DFT results

## C6H17PN2O5 (P-1)
ωB97X results
theoretical Eg (direct): 11.19 eV

## monoclinic InAl5As5Sb (Cm)
GW (G0W0 from HSE06) results
theoretical Eg (direct): 2.028 eV

## trigonal YLuAl2O6 (yttrium lutetium aluminum oxide) (P-3m1), [1-100] axis strained uniaxially by -1%
DFT-HSE06 results
theoretical Eg (direct): 5.724 eV

## cubic double perovskite Sr2AlNbO6, [111] axis strained uniaxially by +1.2%
DFT-HSE06 results
theoretical Eg (direct): 4.563 eV
strain energy Es: 1.635 meV per atom
uniaxial normal stress (compression negative): 3.704 GPa

## rhombohedral Ti3Si4C7 (R3m), +1.6% equibiaxial strain in (0001)
DFT-HSE06 results
theoretical Eg (direct): 2.020 eV

## C2N4O4S3 (C2/c), at 1.5 GPa
DSH results
theoretical Eg (direct): 3.802 eV

## rhombohedral CdGa4Sb4S (R3m), [11-20] axis strained uniaxially by +1.6%
DFT-HSE06 results
theoretical Eg (direct): 0.672 eV
strain energy Es: 1.779 meV per atom
uniaxial normal stress (compression negative): 1.347 GPa

## Rb2InBiCl6 (Fm-3m)
GW (G0W0 from r2SCAN) results
theoretical Eg (direct): 2.424 eV
median of the optical transition energies: 6.384 eV

## C6H10O6 (C2), at 2 GPa
HSE06+D3 results
theoretical Eg (direct): 6.005 eV

## triclinic C8H6Br4 (P-1), at p = 4 GPa
r2SCAN+D3(BJ) results
theoretical Eg (direct): 3.140 eV

## monoclinic Mg2Cd4Se2S3Te (Cm), shear strain of +5.4% between the [100] and [010] directions
DFT-HSE06 results
theoretical Eg (direct): 1.780 eV
strain energy Es: 4.977 meV per atom
shear stress component: 1.083 GPa

## monoclinic SrMg5Se6 (strontium magnesium selenide) (C2/m)
HSE12 results
theoretical Eg (direct): 3.510 eV